DFT results

rhombohedral MoS$_{2}$(0001)/rhombohedral Ga$_{2}$O$_{3}$(0001) interface; r2SCAN+rVV10; work of separation W$_{sep}$ 0.443 J/m2; d$_{min}$ (film–substrate) 2.80 Å; interface dipole -0.476 eV
Pd(111) coating on MgO(001) (rock salt structure); r2SCAN+rVV10 (remark: this method failed a lab check: a work of adhesion's change between two substrates); work of separation W$_{sep}$ 1.03 J/m2; work of adhesion (limited to the metal's work of cohesion) 1.03 J/m2; wetting angle θ 117 ° [measured: Pd on MgO: work of adhesion 1.34 J/m² ((100) face, solid metal particles, ultrahigh vacuum, GISAXS particle shape)]
hexagonal C(0001)/rhombohedral In$_{5}$Cl$_{9}$(11$\bar{2}$0) interface; r2SCAN+rVV10; d$_{min}$ (film–substrate) 3.21 Å; interface dipole -0.267 eV
monoclinic MoO$_{2}$(010) deposited on X$_{1}$-La$_{2}$SiO$_{5}$(010); r2SCAN+rVV10 with HSE06 band edges (remark: this method failed a lab check: a barrier's change between two metals on one substrate); electron Schottky barrier 3.49 eV; hole Schottky barrier 2.75 eV
cubic TiNiSn(110)/cubic ZnAl$_{2}$O$_{4}$(110) interface; r2SCAN+rVV10; work of separation W$_{sep}$ 2.20 J/m2; d$_{min}$ (film–substrate) 1.83 Å; interface dipole -0.428 eV
D03 Fe$_{3}$Si(111)/trigonal AgScSe$_{2}$(0001) interface; r2SCAN+rVV10 (remark: this method failed a lab check: work of separation); work of separation W$_{sep}$ 2.32 J/m2
hexagonal TlInS$_{2}$(10$\bar{1}$2)/cubic Si(110) interface; r2SCAN+rVV10 with HSE06 band edges; VBO (TlInS$_{2}$ − Si) 0.0700 eV; CBO (TlInS$_{2}$ − Si) -0.262 eV
Ag on top of Ga$_{2}$AsP(001); r2SCAN with HSE06 band edges (remark: this method failed a lab check: a barrier's change between two contacts on one III–V crystal; this method failed a lab check: a barrier's change between two nitrides or other such compounds on Si or Ge); electron Schottky barrier 1.18 eV; hole Schottky barrier 0.624 eV
Pm-3m YPt3(111) on P4/mbm KAlF4(102); r2SCAN+rVV10; d$_{min}$ (film–substrate) 2.27 Å; interface dipole 1.20 eV
P-4m2 InGaP2(112) [zincblende (110)] on Pnma BaCu2Se2(100); r2SCAN+rVV10; work of separation W$_{sep}$ 1.26 J/m2; d$_{min}$ (film–substrate) 2.20 Å; interface dipole 0.0196 eV
P-3m1 Pr2O2Se(01-11) on Fd-3m Ge(100), fit 2; r2SCAN+rVV10 with HSE06 band edges (remark: 4f levels left out); VBO (Pr$_{2}$O$_{2}$Se − Ge) -2.21 eV; CBO (Pr$_{2}$O$_{2}$Se − Ge) 0.121 eV
fcc Rh(100)/hexagonal InGaO$_{3}$(11$\bar{2}$0) interface; r2SCAN+rVV10; d$_{min}$ (film–substrate) 2.13 Å; interface dipole 1.09 eV
I41/amd TaBO4(100) on Fm-3m HfO2(111); r2SCAN+rVV10; work of separation W$_{sep}$ 1.41 J/m2; d$_{min}$ (film–substrate) 1.92 Å; interface dipole 1.31 eV
P63/mmc BN(0001) on Fm-3m Mg2Sn(111); r2SCAN+rVV10 with HSE06 band edges; VBO (BN − Mg$_{2}$Sn) -3.95 eV; CBO (BN − Mg$_{2}$Sn) 1.53 eV
Pm-3n Nb3Te(110) on Fm-3m Au(110), fit 3; r2SCAN+rVV10; work of separation W$_{sep}$ 4.26 J/m2; d$_{min}$ (film–substrate) 2.68 Å; ΔΦ (Nb$_{3}$Te relative to Au) -1.35 eV
Cr(110) on ZnTiO3(0001) (ilmenite structure); r2SCAN+rVV10 (remark: this method failed a lab check: a work of adhesion's change between two substrates); work of separation W$_{sep}$ 1.47 J/m2; work of adhesion (limited to the metal's work of cohesion) 1.47 J/m2; wetting angle θ 122 °